DFT results

AgMg6Pt5, slab cut parallel to the (001) plane, about 14 Å thick ({101} on the underlying tetragonal axes), with In for the outermost Mg; LDA; density of states within about 0.2 eV of the Fermi level: 0.301 states/eV per atom
ZrTi2Sn2S10 [C2/m]; rVV10; volume: 22 Å³/atom
tetragonal F5KRb4 [I4/m]; LDA (remark: doubtful); hole mass (harmonic mean over directions): 2.847 m_e
Hf4STe9Zr, neutral Va_Te (site 4 of 9) in a sheet, 30-atom cell, from the pure elements; HSE06 (remark: doubtful: it includes the strain energy of another functional's geometry); defect formation energy: 2.9 eV
Nb4ZnSi [P4/mcc], (101) surface, 5.9 Å film; HSE12 (remark: doubtful: it includes the strain energy of another functional's geometry); surface energy: 2.5 J/m2
orthorhombic MoReS8V2 [Pmm2]; r²SCAN+rVV10; lattice constant a: 3.142 Å; lattice constant b: 12.16 Å; lattice constant c: 5.463 Å
Cd2SnGeP4 [I-4]; PBEsol; volume: 23 Å³/atom
BaMnN3, slab cut parallel to the (100) plane, about 8 Å thick (on the ordered crystal's own axes); r2SCAN; work function: 3.7 eV
cubic Ba2InO6Pt [Fm-3m], N_O, 1 in 24; PBEsol; density of states within about 0.4 eV of the Fermi level: 0.542 states/eV per atom
orthorhombic nickel bismuthide (100) [Cmcm], 9.2 Å film; HSE03+SOC; work function: 4.4 eV
BaAuSn [Cmcm]; PBEsol; density of states within about 0.4 eV of the Fermi level: 0.806 states/eV per atom
Nb5S2 [I4/mmm], (110) surface, 9.5 Å film; HSE06; density of states within about 0.2 eV of the Fermi level: 0.449 states/eV per atom